{"formula": "an N dangling bond (backed by two Si) with added H near the interface of Si3N4 on the polar faces of Al0.25Ga0.75N", "case": "4.6 Å into the amorphous Si3N4 from interface 2, the N face, (000-1), of Al0.25Ga0.75N against Si3N4", "xc": "DFT-HSE06", "remark": "one site in one model; the defect moves or rebonds away from this site; a lower structure may be missing; not checked against measurements", "binding energy (positive if bound) relative to a free H atom (Fermi level at the VBM of Al0.25Ga0.75N) [eV]": 3.64}
{"formula": "a Ga dangling bond (backed by three N) with added H near the interface of Si3N4 on the polar faces of GaN", "case": "0.6 Å into the GaN from interface 1, the Ga face, (0001), of GaN against Si3N4", "xc": "HISS", "remark": "one site in one model; a lower structure may be missing; the passivant doesn't stay bonded at the defect; a form with H as a separate proton is probably lower; the defect moves or rebonds away from this site; not checked against measurements", "binding energy (positive if bound) relative to a free H atom (charge -1 before and after) [eV]": 1.19}
{"formula": "V_O–H complex near the a-HfO2/a-Al2O3 interface", "case": "5.5 Å into the amorphous HfO2 from interface 1", "xc": "DFT-HSE06", "remark": "one site in one model; a lower structure may be missing; the passivant doesn't stay bonded at the defect; includes a wider rearrangement of the stack; an unsure charge correction; not checked against measurements", "binding energy (positive if bound) relative to a free H atom (Fermi level at the VBM of amorphous HfO2) [eV]": 5.54, "binding energy (positive if bound) relative to a free H atom (Fermi level at mid-gap of amorphous HfO2) [eV]": 2.77}
{"formula": "defect complex of N_O and H near the interface of amorphous Al2O3 on amorphous InGaZnO4", "case": "6.5 Å into the amorphous InGaZnO4 from interface 1", "xc": "DFT-HSE06", "remark": "one site in one model; includes a wider rearrangement of the stack; the passivant doesn't stay bonded at the defect; not checked against measurements", "binding energy (positive if bound) relative to a free H atom (charge +3 before and after) [eV]": 3.02, "binding energy (positive if bound) relative to a free H atom (charge +2 before and after) [eV]": 2.66}
{"formula": "an O dangling bond (backed by two Al) with added H near the interface of amorphous Al2O3 on monolayer MoS2", "case": "1.3 Å into the amorphous Al2O3 from interface 1", "xc": "r2SCAN+rVV10", "remark": "one site in one model; the defect moves or rebonds away from this site; includes a wider rearrangement of the stack; its depth differs with its charge; a lower structure may be missing; not checked against measurements", "binding energy (positive if bound) relative to a free H atom (Fermi level at the VBM of monolayer MoS2) [eV]": 4.42}
{"formula": "N_O-H complex near the amorphous Al2O3/bixbyite In2O3(001) interface", "case": "7.2 Å into the bixbyite In2O3 from interface 1", "xc": "DFT-r2SCAN", "remark": "one site in one model; the defect moves or rebonds away from this site; an unsure charge correction; the passivant doesn't stay bonded at the defect; a nearby site is lower; a lower state of another sort isn't counted; not checked against measurements", "binding energy (positive if bound) relative to a free H atom (charge +4 before and after) [eV]": 2.76}
{"formula": "defect complex of Ge_Ga and H near the interface of amorphous HfO2 on amorphous InGaZnO4", "case": "2.9 Å into the amorphous InGaZnO4 from interface 1", "xc": "DFT-HSE06", "remark": "one site in one model; not checked against measurements", "binding energy (positive if bound) relative to a free H atom (Fermi level at the VBM of amorphous InGaZnO4) [eV]": 5.33, "binding energy (positive if bound) relative to a free H atom (Fermi level at mid-gap of amorphous InGaZnO4) [eV]": 4.01, "binding energy (positive if bound) relative to a free H atom (Fermi level at the CBM of amorphous InGaZnO4) [eV]": 2.70}
{"formula": "(V_O + H) near the interface of GaN(0001) with overlying Al2SiO5", "case": "1.1 Å into the amorphous Al2SiO5 from interface 2, the N face, (000-1), of GaN against Al2SiO5", "xc": "DFT-HSE06", "remark": "one site in one model; a lower structure may be missing; the passivant doesn't stay bonded at the defect; includes a wider rearrangement of the stack; its depth differs with its charge; not checked against measurements", "binding energy (positive if bound) relative to a free H atom (Fermi level at the VBM of GaN) [eV]": 5.39, "binding energy (positive if bound) relative to a free H atom (Fermi level at mid-gap of GaN) [eV]": 3.79}
{"formula": "V_Ga-H complex near the interface of Al2O3 on As-terminated In0.5Ga0.5As(001)", "case": "5.4 Å into the In0.5Ga0.5As from interface 1, the upper As-terminated (001) face of In0.5Ga0.5As against Al2O3", "xc": "DFT-HSE06", "remark": "one site in one model; not checked against measurements", "binding energy (positive if bound) relative to a free H atom (charge -1 before and after) [eV]": 2.69, "binding energy (positive if bound) relative to a free H atom (charge -2 before and after) [eV]": 3.05}
{"formula": "Si on Ga's site with added H near the interface of Al2O3 on GaN(0001)", "case": "3.5 Å into the GaN from interface 1, the Ga face, (0001), of GaN against Al2O3", "xc": "HISS", "remark": "one site in one model; the passivant doesn't stay bonded at the defect; its depth differs with its charge; not checked against measurements", "binding energy (positive if bound) relative to a free H atom (Fermi level at the VBM of GaN) [eV]": 3.67, "binding energy (positive if bound) relative to a free H atom (Fermi level at mid-gap of GaN) [eV]": 1.64}
{"formula": "Pt_Si–H near the SiO2-on-Si(001) interface, model 3", "case": "3.4 Å into the Si from interface 1", "xc": "DFT-HSE06", "remark": "one site in one model; not checked against measurements", "binding energy (positive if bound) relative to a free H atom (charge +1 before and after) [eV]": 2.64, "binding energy (positive if bound) relative to a free H atom (charge -1 before and after) [eV]": 2.58, "binding energy (positive if bound) relative to a free H atom (charge -2 before and after) [eV]": 2.55, "binding energy (positive if bound) relative to a free H atom (Fermi level at the VBM of Si) [eV]": 2.44, "binding energy (positive if bound) relative to a free H atom (Fermi level at mid-gap of Si) [eV]": 2.30, "binding energy (positive if bound) relative to a free H atom (Fermi level at the CBM of Si) [eV]": 2.58}
{"formula": "V_O–H complex near the a-HfO2/a-SiO2 interface", "case": "2.0 Å into the amorphous HfO2 from interface 1", "xc": "DFT-r2SCAN", "remark": "one site in one model; includes a wider rearrangement of the stack; not checked against measurements", "binding energy (positive if bound) relative to a free H atom (charge -1 before and after) [eV]": 2.80, "binding energy (positive if bound) relative to a free H atom (charge -2 before and after) [eV]": 2.62, "binding energy (positive if bound) relative to a free H atom (Fermi level at the CBM of amorphous HfO2) [eV]": 2.97}